DFT results

Crystal & Case & Theory & Remark & Result \\
\hline
HF-induced splitting of SiF3-N(CH3)SiH3 (SiCN model cluster) at its Si–N bond under aqueous conditions & explicit solvation by 3 further H2O, 1 mol dm⁻³ etchant, by an associative mechanism & r2SCAN-D4/SMD//B3LYP-D4 & this method missed its lab check; the change with temperature is unreliable; ωB97M-V's Si-N barriers are far below those from measured etch rates & log10 of the Eyring rate per bond in s⁻¹ (80 °C, 1 mol/L of etchant) 6.6 \\
the aqueous oxidation of the Si-Si bond of SiH2-Si on an edge of a ten-atom cage cut from silicon and capped with H, as on a (100) face (a cluster model of silicon) by H2O2 with F⁻ & 3 further explicit waters, etchant at 1 mol/L, its parts already together, multistep oxidation & r2SCAN-D4/SMD//B3LYP-D4 & this method missed its lab check; the change with temperature is unreliable & log10 of the Eyring rate per bond in s⁻¹ (80 °C, 1 mol/L of preassociated etchant) 2.0 \\
HF2⁻-induced rupture of the Si–Si bond in the model silicon cluster SiH3-SiH3 in water & explicit solvation by 2 further H2O, 1 mol dm⁻³ etchant, by an associative mechanism & ωB97M-V/C-PCM//B3LYP-D4 & this method missed its lab check; the change with temperature is unreliable & log10 of the Eyring rate per bond in s⁻¹ (80 °C, 1 mol/L of etchant) -2.3 \\
wet-etch step in which aqueous F⁻ breaks the Hf-O bond of the HfO2 cluster model Hf(OH)3-OHf(OH)3 & 2 additional explicit waters, etchant concentration 1 mol/L, via initial coordination of the entering group to the metal & ωB97M-V/C-PCM//B3LYP-D4 & this method missed its lab check; the change with temperature is unreliable; the metal has fewer neighbors than in many solids, so may react far more easily than its film; the metal may hold too few waters; ωB97M-V's barriers on metals are below measured ones; forms with a further bridge, which can be much lower, were left out & log10 of the Eyring rate per bond in s⁻¹ (80 °C, 1 mol/L of etchant) 3.2 \\
acid hydrolysis of the Si–C bond in the low-k organosilicate cluster model Si(OH)3-CH3 by aqueous H3O⁺ & with 4 extra water molecules treated explicitly, 1 mol L⁻¹ etchant, via a dissociative pathway & r2SCAN-D4/SMD//B3LYP-D4 & this method missed its lab check; the change with temperature is unreliable; a structure keeps a stray imaginary mode; probably too high, as the hydronium must stay beside the bond & log10 of the Eyring rate per bond in s⁻¹ (80 °C, 1 mol/L of etchant) -10.9; log10 of the Eyring rate per bond in s⁻¹ (160 °C, 1 mol/L of etchant) -8.1 \\
the aqueous oxidation of the Ge-Te bond of GeH2(OH)-TeGeH3 (a cluster model of GeTe) by Br2 & 3 further explicit waters, etchant at 1 mol/L, multistep oxidation & ωB97M-V/C-PCM//B3LYP-D4 & this method missed its lab check; the change with temperature is unreliable & log10 of the Eyring rate per bond in s⁻¹ (80 °C, 1 mol/L of etchant) 5.9 \\
hydrolytic cleavage of the zirconium–oxygen bond of the ZrO2 model compound Zr(OH)3-OZr(OH)3 facilitated by aqueous NH3 & hydrolysis in 1 M etchant with 3 extra explicit solvent waters & ωB97M-V/SMD//B3LYP-D4 & this method missed its lab check; the change with temperature is unreliable; rough, as its top isn't a saddle; the metal has fewer neighbors than in many solids, so may react far more easily than its film; the metal may hold too few waters; ωB97M-V's barriers on metals are below measured ones; forms with a further bridge, which can be much lower, were left out & log10 of the Eyring rate per bond in s⁻¹ (80 °C, 1 mol/L of etchant) 6.0 \\
Ga–O bond-breaking step in the wet etching of Ga2O3 (modeled by the Ga(OH)2(H2O)-OGa(OH)2(H2O) cluster) by aqueous HO2⁻ with retention of the etchant's O–O bond & 3 additional explicit waters, etchant concentration 1 mol/L, via initial coordination of the entering group to the metal & ωB97M-V/C-PCM//B3LYP-D4 & this method missed its lab check; the change with temperature is unreliable; the metal has fewer neighbors than in many solids, so may react far more easily than its film; the metal may hold too few waters; ωB97M-V's barriers on metals are below measured ones; forms with a further bridge, which can be much lower, were left out & log10 of the Eyring rate per bond in s⁻¹ (80 °C, 1 mol/L of etchant) 7.4 \\
aqueous In(OH)2(H2O)-NHIn(OH)2(H2O) + OH⁻ reaction (In–N cleavage, InN cluster model) & hydrolysis in 1 M etchant with 3 extra explicit solvent waters & LC-ωPBE-D3(BJ)/SMD//B3LYP-D4 & this method missed its lab check; the change with temperature is unreliable; the metal has fewer neighbors than in many solids, so may react far more easily than its film; the metal may hold too few waters; ωB97M-V's barriers on metals are below measured ones; forms with a further bridge, which can be much lower, were left out & log10 of the Eyring rate per bond in s⁻¹ (80 °C, 1 mol/L of etchant) 3.2 \\
In-N bond breaking by acid hydrolysis (H3O⁺, aqueous) in the In(OH)2(H2O)-NHIn(OH)2(H2O) cluster model of InN & hydrolysis in 1 M etchant with 3 extra explicit solvent waters & PBE0-D3(BJ)/SMD//B3LYP-D4 & this method missed its lab check; the change with temperature is unreliable; the metal has fewer neighbors than in many solids, so may react far more easily than its film; the metal may hold too few waters; ωB97M-V's barriers on metals are below measured ones; forms with a further bridge, which can be much lower, were left out & log10 of the Eyring rate per bond in s⁻¹ (80 °C, 1 mol/L of etchant) 0.8; log10 of the Eyring rate per bond in s⁻¹ (160 °C, 1 mol/L of etchant) 3.2 \\
aqueous cleavage of the Ti-N bond of Ti(OH)3-NHTi(OH)3 (a cluster model of the oxidised surface of a nitride of Ti) by HF2⁻ with NH4⁺ & 1 M pre-complexed etchant, +3 explicit H2O, new metal-ligand bond forms first & r2SCAN-D4/SMD//B3LYP-D4 & this method missed its lab check; the change with temperature is unreliable; rough, as its top isn't a saddle; the metal has fewer neighbors than in many solids, so may react far more easily than its film; the metal may hold too few waters; ωB97M-V's barriers on metals are below measured ones; forms with a further bridge, which can be much lower, were left out & log10 of the Eyring rate per bond in s⁻¹ (80 °C, 1 mol/L of preassociated etchant) 9.4 \\
scission of the Si-N bond of SiF3-NHSiF3 (a Si3N4 model cluster) by HF2⁻ in aqueous solution & explicit solvation by 3 further H2O, 1 mol dm⁻³ etchant, by an associative mechanism & PBE0-D3(BJ)/SMD//B3LYP-D4 & this method missed its lab check; the change with temperature is unreliable; ωB97M-V's Si-N barriers are far below those from measured etch rates & log10 of the Eyring rate per bond in s⁻¹ (80 °C, 1 mol/L of etchant) 6.5 \\